Ta2NbW [#225] by r2SCAN => ⟨V_Bader⟩(Ta) 16.4 Å³, ⟨V_Bader⟩(Nb) 15.8 Å³, ⟨V_Bader⟩(W) 20.8 Å³
EuPdIn2 [Cmcm] by r2SCAN => K_0 63 GPa
GaVO2 [#12] by r2SCAN+U => mean Bader charge on gallium atoms 0.67 e, mean Bader charge on vanadium atoms 1.92 e, mean Bader charge on oxygen atoms -1.29 e
Ti3Pd2Al [#65] by r2SCAN => plasma energy ħω_p 4.49 eV, Fermi velocity v_F (rms) 4.03 ×10⁵ m/s, resistivity–mean free path product (ρλ) 10.2 ×10⁻¹⁶ Ω m², minimum unscreened plasma frequency 3.85 eV, Drude plasma energy (maximum over directions) 5.04 eV, resistivity × MFP along the best axis 7.74 ×10⁻¹⁶ Ω m²
NiPt3 [Cmmm] by r2SCAN => theoretical band gap including spin-orbit coupling 0.00 eV
Ca4IrSn [C2/c] by r2SCAN => interband ε_2 averaged over 800–2500 nm 21
Ba2Au2Sn [C2/c] by r2SCAN => mean Bader charge on barium atoms 1.25 e, mean Bader charge on gold atoms -0.95 e, mean Bader charge on tin atoms -0.60 e
AlRhNpO6 [#102] by r2SCAN+U => ⟨V_Bader⟩(Al) 3.3 Å³, ⟨V_Bader⟩(Rh) 11.6 Å³, ⟨V_Bader⟩(Np) 13.8 Å³, ⟨V_Bader⟩(O) 11.9 Å³
La8AsSe4S3 [R-3m] by r2SCAN+rVV10 => absolute value of the nuclear quadrupole coupling constant of sulfur 0.586 MHz, S NQR frequency ν_NQR (highest line) 0.324 MHz
C30H24Cl2N8O2 [P-1] by r2SCAN+rVV10 => per-atom electron population of the occupied N(2p) states 3.3, barycentre of the filled part of the N 2p band referenced to the valence band edge E_v -4.13 eV, per-atom electron population of the occupied Cl(3p) states 5.1, barycentre of the filled part of the Cl 3p band referenced to the valence band edge E_v -3.14 eV
LaMnRuGe2 [#119] by r2SCAN => shear modulus 64.1 GPa, modulus of elasticity 161 GPa, Poisson's ratio 0.25, density ρ 7.76 g/cm³, incompressibility K 108 GPa, Ranganathan–Ostoja-Starzewski anisotropy index 0.36
Rb3Y2InO6 [C2/m] by r2SCAN => ⟨V_Bader⟩(Rb) 22.3 Å³, ⟨V_Bader⟩(Y) 12.7 Å³, ⟨V_Bader⟩(In) 12.8 Å³, ⟨V_Bader⟩(O) 15.6 Å³